DFT results

Formula; Case; Theory; Remark; Fermi-referenced Ru 3d5/2 XPS binding energy calibrated to a single measured peak [eV]; XPS chemical shift of Ru 3d5/2 from the substrate component [eV]
pristine Ru(0001); "surface Ru atom (bonded to 9 Ru, and to O of the adsorbate; 0.1 Å above the adsorbate-free surface's top heavy atom) beside intact adsorbed SiMe3(OEt), coverage 0.99 per nm²"; PBEsol ΔSCF on r²SCAN+rVV10 geometries; "its lab check passed, but had no case like this; at best metastable, as a reacted form is lower"; 279.79; -0.21